Task: estimate the PBE+D3(BJ) result for a two-dimensional structure of WMoS$_3$Se [#6] (layer count 2).
Answer: calculated minimum direct energy gap 1.197 eV

Measurements on CeO2 (Fm-3m) find a mean surface energy of 0.86 J/m² (surface enthalpy, hydrated surface, averaged over facets, calorimetry on nanoparticles).
Task: estimate the LDA result for a (100)-oriented ceria surface [#141] (8.5 Å thin film).
Answer: surface energy 0.8 J/m2

Q: What does r2SCAN give for neutral antisite titanium on the strontium sublattice (TiSr) in antiferrodistortive strontium titanate (40-atom simulation cell, with respect to the elemental phases) (remark: doubtful: it includes the strain energy of another functional's geometry)?
A: The E$_{form}$ is 4.0 eV.

Task: estimate the LDA result for a two-dimensional structure of germanium phosphide [#12] (layer count 2).
Answer: harmonic mean of the directional hole effective masses 0.367 m0

Task: estimate the PBE result for a (110)-oriented SrPdPtAs$_2$ surface [#129] (8.9 Å thin film).
Answer: WF 3.9 eV

Task: estimate the PBEsol result for tellurium replacing antimony (TeSb) in ordered GaSb$_{0.75}$P$_{0.25}$ [#215] (with 16.7% tellurium).
Answer: cell length a 5.977 Å, mean dopant–neighbour distance over the 4 closest atoms 2.727 Å and per-atom volume change ΔV/V$_0$ 1.749 %

Task: estimate the PBEsol result for a neutral Se-on-Pb antisite in Sn3PbSe4 [Pm-3m] (32-atom cell, from the pure elements) (remark: doubtful).
Answer: E$_{form}$ 2.3 eV

Q: What does PET-OMAD-S (machine-learned potential) give for a (11$\bar{2}$0)-oriented ordered W$_{0.5}$Mo$_{0.5}$N surface [#156] (8.7 Å thin film)?
A: The surface energy is 1.6 J/m2.

Q: What does PBE give for BiSb$_3$SeTe$_5$ [#8]?
A: The cell length a is 21.49 Å, the b lattice parameter is 4.314 Å, the c-axis lattice parameter is 7.475 Å, the density is 6.232 g/cm³, the mean distance to the closest neighbouring atom is 2.974 Å and the lattice angle β of the conventional cell is 96.91 degrees.

Task: estimate the MEAM (force field) result for a (001)-oriented face-centered cubic rhodium surface (23.0 Å thin film).
Answer: surface energy 2.9 J/m2

Q: What does HSE06@PBE give for a two-dimensional structure of Ge$_2$CO$_2$ [#119] (layer count 3)?
A: The ionisation energy is 8.5 eV.

Task: estimate the PBE+U result for ZrHfTiGeO$_8$ [#6] (remark: doubtful: it includes the strain energy of another functional's geometry).
Answer: mixing energy relative to ZrTi$_2$GeO$_8$ and ZrHf$_2$GeO$_8$ in the Pm structure 4.717 meV per atom